Calculated properties

| crystal | symmetry | case | method | work function [eV] |
|---|---|---|---|---|
| tetragonal Au2Nb3 | I4/mmm | (112) facet | r2SCAN+rVV10 | 4.41 |
| hexagonal GeLaPd | P6_3/mmc | (10-12) facet | DFT (r2SCAN) | 3.78 |
| cubic BLa3Sn | Pm-3m | (110) facet | r2SCAN+rVV10 | 2.16 |
| trigonal NSb2Th2 | P-3m1 | (0001) facet | DFT (r2SCAN) | 5.17 |
| YRe2 | P63/mmc | (0001) surface | DFT (r2SCAN) | 2.62 |
| PdGeP | Pbca | (001) surface | r2SCAN+rVV10 | 4.52 |
| tetragonal CsNi2Se2 | I4/mmm | (001) facet | DFT (PBE) | 1.20 |
| monoclinic BaPdTl | C2/m | (10-1) facet | DFT (r2SCAN) | 2.27 |
| cubic Laves phase Al2Ca | - | (100) facet | DFT (PBE) | 3.31 |
| RePt2 | I4/mmm | (001) surface | DFT (PBE) | 5.01 |
| Heusler AlPd2Zr | Fm-3m | (110) facet | DFT (r2SCAN) | 3.89 |
| tetragonal CaGeSc | I4/mmm | (001) facet | DFT (r2SCAN) | 2.66 |
| monoclinic AcPt2Si2 | C2/m | (10-2) facet | DFT (r2SCAN) | 3.94 |
| antiperovskite Sc3InN | Pm-3m | (110) surface | DFT (PBE) | 2.74 |
| PdBi | P63/mmc | (11-20) surface | DFT (PBE) | 4.29 |
| CsCl-type CaPd | - | (111) facet | DFT (PBE) | 3.16 |
| rhombohedral Er5Pt4 | R-3m | (11-20) facet | DFT (r2SCAN) | 3.36 |
| ThHfAs | I4/mmm | (001) surface | DFT (r2SCAN) | 2.81 |
| tetragonal LaPt2Sn2 | P4/nmm | (103) facet | DFT (r2SCAN) | 4.04 |
| rhombohedral Mo6S8Sb | R-3 | (01-12) facet | DFT (r2SCAN) | 5.20 |
| hexagonal BaPPt | P-6m2 | (11-20) facet | DFT (r2SCAN) | 2.95 |
| orthorhombic PVZr | Pnma | (112) facet | DFT (r2SCAN) | 3.85 |
| B2 RhSc | - | (211) facet | DFT (r2SCAN) | 3.38 |
| hexagonal AcLa2 | P6/mmm | (10-10) facet | DFT (PBE) | 2.90 |